Formula & Case & Functional & Remark & Core-level In 3d binding-energy shift (relative to its element's mean in the defect-free film) [eV] \\
\hline
low-density amorphous InGaZnO₄ (5.53 g/cm³) & In atom (with a share of the trapped electrons; neighbours O at 2.07, 2.22, 2.32, 2.58 and 2.60 Å; nearest metal Ga at 2.69 Å; 1.82 Å from the defect) at an O vacancy (charge 0; the missing O was bonded to 2 In and 1 Ga; nearest metals Ga at 1.2 Å, In at 1.8 Å, In at 2.6 Å, Ga at 3.3 Å and Zn at 3.6 Å) & r²SCAN ΔSCF & not checked against measurements; a learned potential made the glass & -0.47 \\